DFT results

When the loss of the acetylacetonate ligand from Al(CH3CH(CH2)CH3)(acac)* to give Al(CH3CH(CH2)CH3)* and acac* on Al/Ni-terminated NiAl(110) (acac: acetylacetonate) is calculated with r2SCAN+rVV10//rev-vdW-DF2 (remark: this method puts whole depositions too far uphill), the reaction energy relative to isolated adsorbed species, without coadsorbate interactions is 0.90 eV.
When the reaction OH* + H2 → H* + H2O on amorphous MoO3 slab with a surface OH density of 4.1 per nm², modeling the native oxide on molybdenum (1.46 nm² cell) is calculated with r2SCAN+rVV10 (remark: not checked against measurements; one patch of a glass that a learned potential made; other bonds change too), the reaction energy from the separated reactants to the separated products is 1.93 eV and the by-product desorption energy is 0.90 eV.
When the CH3C(CH)O* + O* → CH3C(C)O* + OH* step on the (111) surface of Cu is calculated with RPBE//rev-vdW-DF2 (remark: not checked against measurements), the reaction energy relative to isolated adsorbed species, without coadsorbate interactions is 0.28 eV.
We ran optB88-vdW//rev-vdW-DF2 on the H-elimination step cyclo[C(CH2CH3)CH2CH2CH2CH2]* → cyclo[C(CH2CH3)CH2CH2CH2CH]* + H* on an Ir(211) slab (remark: not checked against measurements) and found that its reaction energy relative to isolated adsorbed species, without coadsorbate interactions is -0.93 eV.
When the reaction H* + H* → H2(g) (recombinative desorption) at two neighbouring top atoms (Ga-H and Ga-H) on H-covered GaN(0001), strained by −1.5% in its plane (H on three top atoms in four, 1.02 nm² cell) is calculated with rev-vdW-DF2//r2SCAN+rVV10 (remark: not checked against measurements), the energy change of reaction, final state = separated products is 2.23 eV, the reaction energy ΔE before by-product desorption, products adsorbed is 2.08 eV and the product desorption energy is 0.15 eV.
We ran r2SCAN+rVV10//rev-vdW-DF2 on the CH3CH* + O* → CH3C* + OH* step on the (111) surface of Ni (remark: not checked against measurements) and found that its reaction energy relative to isolated adsorbed species, without coadsorbate interactions is -0.49 eV.
When the reaction AlHI2* → AlI2* + H* on Al-terminated γ-TiAl(110) is calculated with r2SCAN+rVV10//rev-vdW-DF2 (remark: this method puts whole depositions too far uphill; the slab's lower magnetic state isn't used), the reaction energy relative to isolated adsorbed species, without coadsorbate interactions is -0.49 eV.
We ran RPBE//rev-vdW-DF2 on the reaction Ir(C2H4)(Cp)* → Ir(Cp)* + C2H4* on Si-terminated IrSi(011) (axes b < a < c) (remark: this method puts whole depositions too far uphill) and found that its reaction energy relative to isolated adsorbed species, without coadsorbate interactions is -1.13 eV.
We ran r2SCAN+rVV10//rev-vdW-DF2 on the reaction of adsorbed MoCl5 with adsorbed BH2 to form adsorbed MoCl4 and BH2Cl on Mo(321) (remark: this method puts whole depositions too far uphill) and found that its reaction energy relative to isolated adsorbed species, without coadsorbate interactions is 0.41 eV.
We ran rev-vdW-DF2 on the reaction Co(Me-amd)2* → Co(Me-amd)* + Me-amd* on Si-terminated CoSi2(111) (Me-amd: N,N'-dimethylacetamidinate) (remark: this method puts whole depositions too far uphill) and found that its reaction energy relative to isolated adsorbed species, without coadsorbate interactions is -1.07 eV.
We ran r2SCAN+rVV10 on the reaction [C5H7O2]* + MoCl5 → Cl* + [C5H7O2]MoCl4* at a full inhibitor layer of acetylacetone (enol) (bound by Hacac + OH* → C5H7O2* + H2O; 2.0 per nm²) on non-crystalline TiO2 with 4.1 surface OH groups per square nanometer (1.46 nm² cell) (remark: not checked against measurements; in the adsorbed product the ligand only bridges to the surface; one patch of a glass that a learned potential made) and found that its ΔE_r for forming the adsorbed products from the non-interacting reactants is -1.02 eV.
When the reaction [C4H4N]* + HfCl4 → Cl* + [C4H4N]HfCl3 at a full inhibitor layer of pyrrole (bound by pyrrole + OH* → C4H4N* + H2O; 3.3 per nm²) on non-crystalline HfO2 with 6.7 surface OH groups per square nanometer (1.19 nm² cell) is calculated with r2SCAN+rVV10 (remark: not checked against measurements; one patch of a glass that a learned potential made; other bonds change too), the reaction energy from the separated reactants to the separated products is -0.10 eV.
When the reaction BCl3 → BCl2* + Cl* (dissociative adsorption) on bare Si(100), with buckled dimers (p(2×2)) (1.18 nm² cell) is calculated with RPBE//r2SCAN+rVV10 (remark: not checked against measurements), the E_rxn of the product vs. separated reactants is -1.30 eV and the reaction energy (from the separated reactants to the product, at the best site found) is -1.57 eV.
When the surface reaction CHNH_ads → HCN_ads + H_ads on TiN(100), N/Ti termination is calculated with RPBE//rev-vdW-DF2 (remark: not checked against measurements), the reaction energy relative to isolated adsorbed species, without coadsorbate interactions is 0.97 eV.
When the etch step (*O)2SiF2 + ClF3(g) → (*O)SiF3 + *OClF2 (ClF3 breaking the Si-O back bond) on α-quartz SiO2(0001) with 9.7 F per nm² (1.44 nm² cell) is calculated with rev-vdW-DF2//r2SCAN+rVV10 (remark: not checked against measurements; other bonds change too), the reaction energy with the separated reactants as the zero of energy is 0.63 eV.
When the reaction Co(acac)* → Co(CH3C(O)CHC(CH2)O)* + H* on Co/Si-terminated CoSi(100) (acac: acetylacetonate) is calculated with r2SCAN+rVV10//rev-vdW-DF2 (remark: this method puts whole depositions too far uphill; the energy of spin polarization is rev-vdW-DF2's; the slab's lower magnetic state isn't used), the reaction energy relative to isolated adsorbed species, without coadsorbate interactions is 0.05 eV.